Calculated properties

## rutile germanium dioxide (P4₂/mnm, #136), defect pair of aluminum at the germanium position and gallium at the germanium position, charge -1, spin 1/2, about Cs symmetry, nucleus: Ge with 6 O at 1.86 to 1.93 Å, 3.32 Å from the atom with the most spin
PBEsol on HSE06 geometries results
remark: the isotropic part lacks core polarization
isotropic ⁷³Ge hyperfine constant: 1.96 MHz
uniaxial part (A∥ − A_iso)/2 of the Ge-73 hyperfine tensor: -0.03 MHz